First-principles data

compound & case & theory & remark & out-of-plane polar cation-anion offset in cation plane 8 [Å] \\
\hline
short-circuited metal-insulator-metal stack (metal: Mo(110), insulator: wurtzite Al0.67Sc0.33N(0001)) & 8 cation planes thick, ordered alloy with zigzag chains of the rarer cation, bcc Mo strained to fit the film, abrupt single-domain model, with 1 N removed and 1 O added for each outermost cation at its top interface, polarized away from the top interface, planes counted from the interface that the polarization points away from & r2SCAN+rVV10 & not checked against measurements & 0.55 \\